DFT results

Task: estimate the DFT-PBEsol result for the band of the antisymmetric deformation of CH3 bonded to Si (6 modes per cell) at the reacting site before the step O-SiMe3* + MoO2Cl2 → O-MoO2Cl* + SiMe3Cl (earlier: SiMe3(NMe2) binds at O-H and loses NMe2 as HNMe2) on α-cristobalite SiO2(101) with a single-silanol density of 4.9 nm⁻² (1.6 nm² cell) (remark: not checked against measurements; rough, from few k-points).
Answer: infrared intensity (per cell, summed over both in-plane directions) 6.3 km/mol